According to r2SCAN meta-GGA, neutral antisite Hf on the Ga sublattice in Hf₃Ti₇Ga₃Sb₃ (P6̄2m) (32-atom cell) has a DOS near E_F (about ±0.4 eV) of 0.768 states/eV per atom. At the r2SCAN meta-GGA level, a neutral Ti vacancy in Ti₂Ta₃Ge₃ (P6₃/mcm) (32-atom cell) shows a DOS near E_F (about ±0.4 eV) of 0.719 states/eV per atom. At the r2SCAN+rVV10 level, a Si dopant on a Ga site in MgGa (P6̄m2) (1 in 18) (remark: doubtful) shows a DOS near E_F (about ±0.4 eV) of 0.318 states/eV per atom. At the rVV10 level, Nb substituting for Ta (site 2 of 2) in 6R-TaS2 (R3m) (1 in 8) shows a DOS near E_F (about ±0.4 eV) of 0.532 states/eV per atom. According to DFT-LDA, a Hg dopant on a Zn site (next to 12 Zn) in VZn₇ (Fm3̄m) (1 in 28) has a DOS near E_F (about ±0.4 eV) of 0.498 states/eV per atom, a net spin magnetic moment per cell of 0.000 μ_B and a largest single-site spin moment (m_max) of 0.000 μ_B. At the r2SCAN meta-GGA level, Pd substituting for Ni (9-fold site) in a sheet of TaNi2Te3 (1 in 12) shows a DOS near E_F (about ±0.4 eV) of 0.516 states/eV per atom. At the HSE06 hybrid DFT level, a Pt dopant on a Ni site in Sc₃NiAu₂ (P4/mmm) (1 in 4) shows a DOS near E_F (about ±0.4 eV) of 0.515 states/eV per atom. According to DFT (PBEsol), Cl substituting for N in Sc4NS (C2/m) (1 in 6) has a DOS near E_F (about ±0.4 eV) of 0.701 states/eV per atom.